First-principles data

## ZrN (zirconium nitride) [No. 225], [111] tensile test at a constant confining pressure of 8 GPa, other stresses relaxed, stress and strain measured from the hydrostatically compressed state
DFT (r2SCAN) results
distance between the Zr-N neighbours that the load stretches most (at 12.5% tensile strain): 2.325 Å
distance between the Zr-N neighbours that the load stretches most (at 15% tensile strain): 2.340 Å
distance between the Zr-N neighbours that the load stretches most (at 17.5% tensile strain): 2.357 Å
distance between the Zr-N neighbours that the load stretches most (at 20% tensile strain): 2.374 Å

## InAl3P4 [P-43m], Re on In's site, an ordered alloy
hybrid DFT (HSE06) results
distance from the Re atom to its nearest neighbour, P (charge -1): 2.32 Å
displacement of the Re atom from the lattice site (charge -1): 0.07 Å

## a-InGaZnO (In:Ga:Zn = 1:2:1), O atom (neighbours Ga at 1.83 Å (which has 4 O), Zn at 1.92 Å (4 O), Ga at 1.97 Å (4 O), Zn at 2.37 Å (5 O); 2.63 Å from the defect) at interstitial H (charge -1; as H on metal; nearest metals Ga at 1.6 Å, Ga at 2.7 Å, Ga at 2.9 Å, Zn at 3.2 Å and Zn at 3.4 Å)
LAK on r2SCAN geometries results
remark: such values missed their lab check; a learned potential made the glass; usually not the lowest form at this charge
quadrupole coupling C_Q of ¹⁷O: 3.73 MHz
field-gradient asymmetry η: 0.43

## β-phase Si$_3$N$_4$ (0001) surface functionalized with NH$_2$ at 6.0 groups/nm² and NH at 6.0 groups/nm², etch step (*N)2(*NH)SiCl + HF(g) → (*N)2SiClF···*NH2 (HF adding across the Si-N back bond (to *NH)), simulation box with 1.50 nm² in-plane area
HSE06-D3(BJ)//r2SCAN+rVV10 with a CCSD(T) cluster correction results
remark: not checked against measurements
adsorption energy before reaction (negative if bound): -0.75 eV

## monoclinic zirconia [No. 14], F substituting for O paired with Y substituting for Zr, charge -1, spin 1/2, on the O site with 3 Zr at a mean 2.09 Å, about C1 symmetry, nucleus: Zr with 7 O at 2.05 to 2.30 Å, 3.31 Å from the atom with the most spin
r2SCAN on HSE06 geometries results
remark: not checked against measurements
quadrupole coupling eQVzz/h of ⁹¹Zr: -21.4 MHz

## interstitially incorporated Na in amorphous MoN, inserted into the largest voids, then relaxed, average over sites
RPBE on r2SCAN geometries results
remark: the same calculation in r2SCAN missed its lab check; a learned potential made the glass; some hops end in hardly any well; the glass settled further at some sites; single hops understate the barrier to diffusion
barrier of the easiest single hop: 1.10 eV
solution energy at the easiest hop's saddle (against bulk Na): 1.55 eV

## amorphous phosphosilicate with a 1:8 phosphorus-to-silicon atom ratio (represented by Si$_{32}$P$_4$O$_{74}$), reaction Si-O + CH3OH → Si-OCH3 + H-O of one molecule with one Si-O bond, lowest among the bonds of this kind examined
rev-vdW-DF2 on r2SCAN+rVV10 geometries results
remark: the same calculation in r2SCAN+rVV10 missed its lab check on reaction energies; the glass is a bond-switching model
reaction energy (from the free gas and the empty glass, negative if favourable): -0.56 eV

## gaseous [LiI]2, name: lithium iodide dimer
binary-encounter-Bethe (BEB) theory on Hartree-Fock orbitals with an ωB97M-V threshold results
remark: this method missed its lab check
peak total electron-impact ionization cross section: 14.7 Å²